gas-phase oxidative addition CuCp + CH4 → CuH(CH3)Cp / ωB97X-D3(BJ) / Hirshfeld charge of Cu in the first reactant 0.42 e / reacting C-H bond distance in reactant 2 1.10 angstrom / MBO of the reacting C–H bond in reactant 2 1.00 / Hirshfeld charge at the C center of the second reactant -0.17 e